Computed values

| crystal | space group | case | theory | remark | result |
|---|---|---|---|---|---|
| Mg6Cu16Si7-type Ni$_{16}$Hf$_{6}$Ge$_{7}$ | - | (110) facet, slab: large | r2SCAN meta-GGA | - | adsorption energy of Cl by r2SCAN -2.66 eV; adsorption energy of OH by r2SCAN -2.30 eV; adsorption energy of Cl less that of OH by r2SCAN -0.355 eV |
| Zr2Ni2Pb | Cmmm | (001) surface, slab: large | r2SCAN meta-GGA | - | adsorption energy of Cl by r2SCAN -3.13 eV; adsorption energy of OH by r2SCAN -2.45 eV; adsorption energy of Cl less that of OH by r2SCAN -0.681 eV |
| tetragonal Al$_{3}$Co$_{4}$Fe | P4/mmm | (110) facet | r2SCAN meta-GGA | - | adsorption energy of Cl by r2SCAN -1.555 eV |
| orthorhombic Cu$_{3}$Mg$_{2}$Y$_{3}$ | Cmcm | (023) facet, slab: large | r2SCAN meta-GGA | - | adsorption energy of Cl by r2SCAN -3.40 eV; adsorption energy of OH by r2SCAN -2.87 eV; adsorption energy of Cl less that of OH by r2SCAN -0.531 eV |
| orthorhombic ZnTi$_{3}$O | Cmcm | (130) facet, slab: large | r2SCAN meta-GGA | - | adsorption energy of Cl by r2SCAN -2.86 eV |
| tetragonal Hf$_{4}$N$_{5}$ | I4/m | - | r2SCAN meta-GGA | −2.58 eV on another face | adsorption energy of Cl by r2SCAN -2.16 eV |
| tetragonal Cu$_{2}$RuY$_{3}$ | P4/mmm | (110) facet, slab: large | r2SCAN meta-GGA | - | adsorption energy of Cl by r2SCAN -2.89 eV; adsorption energy of OH by r2SCAN -2.33 eV; adsorption energy of Cl less that of OH by r2SCAN -0.561 eV |
| cubic Cu$_{7}$BiO$_{12}$ | Im$\bar{3}$ | (100) facet | r2SCAN meta-GGA | - | adsorption energy of Cl by r2SCAN 0.01 eV |
| rhombohedral Co$_{12}$GdB$_{6}$ | R$\bar{3}$m | (02$\bar{2}$1) facet | r2SCAN meta-GGA | - | adsorption energy of Cl by r2SCAN -2.378 eV |
| tetragonal Al$_{2}$TiSi | I4/mmm | (112) facet | r2SCAN meta-GGA | - | adsorption energy of Cl by r2SCAN -1.319 eV |
| Ti3SiN | Cmcm | (130) surface | r2SCAN meta-GGA | - | adsorption energy of Cl by r2SCAN -2.913 eV |
| tetragonal Ti$_{3}$ZrAs$_{2}$ | I4mm | (110) facet | r2SCAN meta-GGA | - | adsorption energy of Cl by r2SCAN -3.42 eV; adsorption energy of OH by r2SCAN -2.95 eV; adsorption energy of Cl less that of OH by r2SCAN -0.464 eV |